Calculated properties

We ran r2SCAN on RbNa3SnO4 (space group I4_1/a, no. 88) and found that its hole mass (along c) is 47 m_e.
When C18H18Br2N2 (space group P2_1/c, no. 14) is calculated with r²SCAN+rVV10, the hole mass (at 7° from [101]) is 5.4 m_e.
We ran r²SCAN+rVV10 on C7H9FN2O2 (space group P-1) and found that its hole mass (at 30° from [1−10]) is 8.1 m_e and its hole mass (at 6° from [110]) is 10 m_e.
When Rb3ScSb2Te6 (space group C2/m, no. 12) is calculated with r²SCAN+rVV10, the hole mass (along b) is 0.32 m_e and the hole mass (along a) is 0.37 m_e.
We ran r²SCAN+U on BaFe(SeO4)2 (space group P-1) and found that its hole mass (at 3° from [110]) is 6.7 m_e.
When RbZn2(SeO3)2(OH) (space group P-1) is calculated with r2SCAN, the hole mass (at 14° from [1−10]) is 3.6 m_e, the hole mass (at 27° from [110]) is 9.0 m_e and the hole mass (at 14° from the normal to the ab plane) is 17 m_e.
When TlFe(SeO4)2 (space group R-3) is calculated with r²SCAN+U, the hole mass (in the ab plane) is 5.4 m_e and the hole mass (along c) is 15 m_e.
When TlRe6Se8Cl3 (space group P-1, no. 2) is calculated with r2SCAN, the hole mass (at 19° from the normal to the ab plane) is 1.3 m_e, the hole mass (at 18° from a) is 7.4 m_e and the hole mass (at 4° from b) is 20 m_e.
We ran r²SCAN+rVV10 on NaPdPSe4 (space group I4/mcm, no. 140) and found that its hole mass (in the ab plane) is 1.0 m_e and its hole mass (along c) is 1.5 m_e.
We ran r²SCAN+rVV10 on Ni(BrO4)2·6H2O (space group P-3) and found that its hole mass (along c) is 48 m_e.
We ran r2SCAN on 6-MnP4 (space group P-1, no. 2) and found that its hole mass (at 6° from the normal to the ac plane) is 0.97 m_e, its hole mass (at 16° from a) is 1.5 m_e and its hole mass (at 11° from c) is 6.6 m_e.
We ran r2SCAN on Li2RuCdH6 (space group Cm, no. 8) and found that its hole mass (at 5° from c) is 1.4 m_e, its hole mass (along b) is 15 m_e and its hole mass (at 5° from the normal to the bc plane) is 27 m_e.
We ran r²SCAN+U on K5UBr8 (space group I-4, no. 82) and found that its hole mass (in the ab plane) is 20 m_e.
We ran r2SCAN on CaDyCuSe3 (space group Cmcm) and found that its hole mass (along c) is 0.53 m_e, its hole mass (along a) is 0.99 m_e and its hole mass (along b) is 2.1 m_e.
When CaLaPH2 (space group Cmcm, no. 63) is calculated with r2SCAN, the hole mass (along c) is 0.15 m_e, the hole mass (along b) is 0.76 m_e and the hole mass (along a) is 0.86 m_e.
When VPS4 (space group C2/m, no. 12) is calculated with r²SCAN+rVV10, the hole mass (along b) is 0.077 m_e, the hole mass (at 10° from c) is 0.72 m_e and the hole mass (at 10° from the normal to the bc plane) is 5.2 m_e.
We ran r2SCAN on Sr3ZnIrO6 (space group C2/c, no. 15) and found that its hole mass (at 19° from the normal to the bc plane) is 1.2 m_e, its hole mass (at 19° from c) is 3.8 m_e and its hole mass (along b) is 10 m_e.
When Sr2ZnTiS5 (space group Cmc2_1, no. 36) is calculated with r2SCAN, the hole mass (along a) is 0.94 m_e, the hole mass (along c) is 0.95 m_e and the hole mass (along b) is 1.9 m_e.
When MgSb2Te4 (space group R-3m, no. 166) is calculated with r²SCAN+rVV10, the hole mass (in the ab plane) is 0.46 m_e and the hole mass (along c) is 0.41 m_e.
When Cs2ReClF6 (space group C2/m) is calculated with r2SCAN, the hole mass (at 10° from c) is 18 m_e and the hole mass (along b) is 35 m_e.
When Ni3O(OH)4 (space group P-3m1, no. 164) is calculated with r²SCAN+U+rVV10, the hole mass (in the ab plane) is 2.0 m_e.
We ran r²SCAN+U+rVV10 on Cs2WBr4Cl2 (space group C2/m, no. 12) and found that its hole mass (normal to the ab plane) is 1.7 m_e, its hole mass (along a) is 4.0 m_e and its hole mass (along b) is 11 m_e.
We ran r²SCAN+rVV10 on KBaTaS4 (space group P2_1/m, no. 11) and found that its hole mass (along b) is 0.65 m_e, its hole mass (along [10−1]) is 2.3 m_e and its hole mass (at 11° from [101]) is 12 m_e.
When 6H hexagonal perovskite Ba3Cr2MoO9 is calculated with r²SCAN+U, the hole mass (in the ab plane) is 5.9 m_e.
We ran r²SCAN+U on Tl2NiO4 (space group Ima2, no. 46) and found that its hole mass (along c) is 1.2 m_e, its hole mass (along a) is 6.6 m_e and its hole mass (along b) is 36 m_e.
We ran r²SCAN+rVV10 on TlYCl6 (space group R-3) and found that its hole mass (in the ab plane) is 5.7 m_e and its hole mass (along c) is 2.6 m_e.
When lüneburgite (Mg3[BPO4(OH)3]2·6H2O) is calculated with r²SCAN+rVV10, the hole mass (at 26° from [1−11]) is 13 m_e, the hole mass (at 12° from [1−1−1]) is 16 m_e and the hole mass (at 12° from [110]) is 20 m_e.
We ran r2SCAN on TlZnRuF6 (space group Imma) and found that its hole mass (along b) is 2.5 m_e.
When Cs2HAsO4·2H2O (space group P2_1/c, no. 14) is calculated with r2SCAN, the hole mass (at 6° from [101]) is 22 m_e.
We ran r²SCAN+rVV10 on La2GeBr2 (space group P-3m1) and found that its hole mass (in the ab plane) is 1.2 m_e and its hole mass (along c) is 30 m_e.
When FrNa2AsS4 (space group I-42m, no. 121) is calculated with r²SCAN+rVV10, the hole mass (in the ab plane) is 1.6 m_e and the hole mass (along c) is 3.0 m_e.
When DyCd2SbO6 (space group R3) is calculated with r2SCAN, the hole mass (in the ab plane) is 3.8 m_e and the hole mass (along c) is 4.4 m_e.